Calculated properties

r2SCAN run on Ba2BiO6Sr (P21/c, #14) finished: volume per atom = 17 Å³/atom